- Fd-3m Si(110) on R-3c PrAlO3(10-14): r²SCAN+rVV10 with HSE06 band edges (remark: 4f levels left out) valence-band edge of Si above that of PrAlO₃ 4.04 eV, conduction-band edge of Si above that of PrAlO₃ -0.285 eV